Simulation summary

With DFT-PBEsol, we obtain for a (001)-oriented orthorhombic BaSn surface [Cmcm, #63] (film thickness 9.5 Å) a surface energy of 0.6 J/m².

With revPBE, we obtain for a (100)-oriented tetragonal In<sub>5</sub>P<sub>3</sub>Bi<sub>2</sub> surface [I-4m2, #119] (film thickness 6.6 Å) (remark: doubtful: it includes the strain energy of another functional's geometry) a surface energy of 0.3 J/m².

Calculations on a (001)-oriented anti-rutile dititanium nitride surface (film thickness 6.0 Å) with DFT-PBEsol yield a surface energy of 3.0 J/m².

With RPBE, we obtain for a (11-20)-oriented wurtzite boron phosphide surface [P6<sub>3</sub>mc, #186] (film thickness 7.9 Å) (remark: doubtful: it includes the strain energy of another functional's geometry) a surface energy of 1.5 J/m².

Calculations on a (001)-oriented orthorhombic WMo<sub>2</sub> surface [Fmmm, #69] (film thickness 6.7 Å) with PW91 yield a surface energy of 3.0 J/m².

With DFT-PBEsol, we obtain for a (010)-oriented orthorhombic Sn<sub>2</sub>Si<sub>3</sub>CGe<sub>4</sub> surface [Imm2, #44] (film thickness 4.0 Å) (remark: doubtful: it includes the strain energy of another functional's geometry) a surface energy of 0.8 J/m².

With DFT-PBEsol, we obtain for a (10-10)-oriented trigonal Ag<sub>2</sub>In<sub>3</sub> surface [P-3m1, #164] (film thickness 12.2 Å) a surface energy of 0.8 J/m².

Calculations on a (111)-oriented fcc nickel surface (film thickness 12.2 Å) with DFT-PBE yield a surface energy of 1.9 J/m². Measurements on Ni (Fm-3m) find a mean surface energy of 2.28 J/m² (solid-vapor surface).

With DFT-PBEsol, we obtain for a (11-20)-oriented rhombohedral WMoN surface [R3m, #160] (film thickness 7.2 Å) a surface energy of 3.2 J/m².

Calculations on the (001) surface of W3GeSi5 [C2] (6.6 Å film) with MACE-MPA-0 (machine-learned potential) yield a surface energy of 1.8 J/m².

Calculations on the (100) surface of PbFBr [P4/nmm] (6.2 Å film) with rev-vdW-DF2 (remark: doubtful: it includes the strain energy of another functional's geometry) yield a surface energy of 0.5 J/m².

With DFT-PBEsol, we obtain for the (110) surface plane of cubic In (indium) [Im-3m, #229] (film thickness 10.5 Å) a surface energy of 0.4 J/m². In the lab, In (I4/mmm) shows a mean surface energy of 0.63 J/m² (generally measured just below the melting point).

Calculations on a (110)-oriented orthorhombic LaSO surface [Cmce, #64] (film thickness 8.0 Å) with DFT-PBEsol yield a surface energy of 1.0 J/m².

Calculations on the (100) surface of CoNiSi4 [C2/m] (6.2 Å film) with r2SCAN+rVV10 (remark: doubtful: it includes the strain energy of another functional's geometry) yield a surface energy of 1.7 J/m².

Calculations on a (010)-oriented orthorhombic Nb<sub>2</sub>WMo<sub>3</sub> surface [Cmm2, #35] (film thickness 9.0 Å) with DFT-PBEsol yield a surface energy of 2.9 J/m².

Calculations on a (001)-oriented B1 strontium sulfide surface (film thickness 14.8 Å) with DFT (r2SCAN) (remark: doubtful: it includes the strain energy of another functional's geometry) yield a surface energy of 0.4 J/m².

With DFT-PBE, we obtain for a (100)-oriented orthorhombic TaWSi<sub>4</sub> surface [Cmmm, #65] (film thickness 9.1 Å) (remark: doubtful: it includes the strain energy of another functional's geometry) a surface energy of 2.2 J/m².

Calculations on the (110) surface of B2 RuAl [Pm-3m] (6.4 Å film) with DFT-PBE yield a surface energy of 2.2 J/m².

With DFT-PBEsol, we obtain for a (010)-oriented orthorhombic PtCu<sub>5</sub> surface [Cmmm, #65] (film thickness 5.4 Å) a surface energy of 1.9 J/m².

With DFT (r2SCAN), we obtain for the (100) surface plane of löllingite (iron diarsenide) (film thickness 13.1 Å) a surface energy of 2.3 J/m².

With DFT (r2SCAN), we obtain for a (110)-oriented pyrite-type cobalt ditelluride surface (film thickness 6.7 Å) (remark: doubtful: it includes the strain energy of another functional's geometry) a surface energy of 0.6 J/m².

With Stillinger-Weber (force field), we obtain for a (11-20)-oriented rhombohedral Cd<sub>5</sub>S<sub>3</sub>Se<sub>2</sub> surface [R3m, #160] (film thickness 8.5 Å) a surface energy of 0.9 J/m².

Calculations on the (110) surface of chalcopyrite CuInS2 [I-42d] (5.9 Å film) with MACE-MPA-0+D3(BJ) (machine-learned potential) yield a surface energy of 0.7 J/m².

With PET-OMat-S (machine-learned potential), we obtain for a (100)-oriented tetragonal HfSiS surface [P4/nmm, #129] (film thickness 3.5 Å) a surface energy of 1.0 J/m².

With TPSS, we obtain for a (110)-oriented rutile zinc fluoride surface (film thickness 10.2 Å) (remark: doubtful: it includes the strain energy of another functional's geometry) a surface energy of 0.4 J/m².

Calculations on a (001)-oriented cubic NbAl<sub>12</sub> surface [Im-3, #204] (film thickness 3.8 Å) with PET-MAD-S 1.6 (machine-learned potential) yield a surface energy of 1.3 J/m².

With DFT-PBE, we obtain for a (001)-oriented MnP-type zirconium monotelluride surface (film thickness 7.0 Å) a surface energy of 0.7 J/m².

With DFT (r2SCAN), we obtain for a (010)-oriented monoclinic Ti<sub>3</sub>SeS<sub>2</sub> surface [Cm, #8] (film thickness 8.2 Å) (remark: doubtful: it includes the strain energy of another functional's geometry) a surface energy of 1.6 J/m².

With PET-MAD-S 1.6 (machine-learned potential), we obtain for a (11-20)-oriented wurtzite magnesium telluride surface [P6<sub>3</sub>mc, #186] (film thickness 11.4 Å) a surface energy of 0.3 J/m².

Calculations on a (110)-oriented L10 AuCu surface [P4/mmm, #123] (film thickness 10.0 Å) with MACE-MPA-0 (machine-learned potential) yield a surface energy of 1.0 J/m².

Calculations on a (110)-oriented orthorhombic PtAgCu<sub>2</sub> surface [Pmm2, #25] (film thickness 4.4 Å) with EAM (force field) (remark: doubtful) yield a surface energy of 1.6 J/m².

Calculations on a (010)-oriented orthorhombic YScInN<sub>3</sub> surface [Imm2, #44] (film thickness 4.7 Å) with DFT-PBEsol yield a surface energy of 1.0 J/m².